Q: What does DFT-HSE06 give for ZnAlGaO4 (space group Imma) (remark: doubtful: it includes the strain energy of another functional's geometry)?
A: The energy relative to the composition-weighted average of ZnGa2O4 and ZnAl2O4 in their Fd-3m forms is 7.546 meV per atom.